First-principles data

compound & system & theory & remark & result \\
\hline
gaseous Fe(triaz)3 & triaz: 1,3-diisopropyltriazenido & PBE0-D3(BJ) & a ground state's spin is unsure & energy of the sextet relative to the doublet -1.6 kJ/mol; energy of the quartet relative to the doublet 30.2 kJ/mol \\
gaseous Mn(EtCp)2 & - & ωB97M-V//PBE0-D3(BJ) & a ground state's spin is unsure & energy of the sextet relative to the doublet 9 kJ/mol \\